{"compound": "Li2CaSi (lithium calcium silicide)", "space_group": "Pmmn", "method": "r²SCAN", "imaginary part of the interband dielectric function at 3 eV": 12, "imaginary part of the interband dielectric function at 5 eV": 4.2}
{"compound": "Sr2Ir4GaSi3 (strontium iridium gallium silicide)", "space_group": "P-4m2", "method": "r²SCAN", "imaginary part of the interband dielectric function at 3 eV": 11, "imaginary part of the interband dielectric function at 5 eV": 5.2}
{"compound": "La-In-Ga-Al compound La2InGa4Al3", "space_group": "P-4m2", "method": "r²SCAN", "imaginary part of the interband dielectric function at 3 eV": 20, "imaginary part of the interband dielectric function at 5 eV": 6.3}
{"compound": "Mg3AgZn", "space_group": "Cmcm", "method": "r²SCAN", "imaginary part of the interband dielectric function at 3 eV": 4.8, "imaginary part of the interband dielectric function at 5 eV": 1.2}